compound, space group, case, functional, result
Cu, Fm-3m, "solute Co on the (111) surface, unreconstructed, with the A step (close-packed, with a square microfacet), on the vicinal (557) surface with terraces 12.4 Å wide, one Co per 7.6 Å of step, with Co in place of a top-layer Cu atom in the terrace's middle", LDA on rescaled PBEsol geometries, Co magnetic moment 1.0 Bohr magnetons
hexagonal B2Ta, P6/mmm, "added Co atom, in a B site, the original B pushed off it", r²SCAN, Co magnetic moment 0 Bohr magnetons; trace of the relaxation volume tensor 17.0 Å3; shortest Co-B interatomic distance 1.90 Å